Simulation summary

According to HSE06 on r2SCAN geometries, an In atom (neighbours O at 2.01, 2.06, 2.14, 2.26, 2.36 and 2.51 Å; nearest metal Ga at 3.01 Å; 5.23 Å from the defect) at an O vacancy (charge +1; the missing O was bonded to 2 Ga and 1 Zn; nearest metals Ga at 1.8 Å, Ga at 2.0 Å, Zn at 2.5 Å, Zn at 3.1 Å and In at 3.3 Å) in amorphous InGaZnO4 (cooled at 270 K/ps) (remark: not checked against measurements; a learned potential made the glass; this method's Ga and In couplings were 30 to 70% too small in two measured radicals; the isotropic part lacks core polarization; this form is never the stable one in HSE06) has an isotropic ¹¹⁵In HFCC of 35.9 MHz, a principal value of A(¹¹⁵In) with the smallest magnitude of 34.9 MHz, an intermediate-magnitude principal value of the ¹¹⁵In hyperfine tensor of 35.1 MHz and an A_max(¹¹⁵In) (hyperfine principal value of largest magnitude) of 37.7 MHz.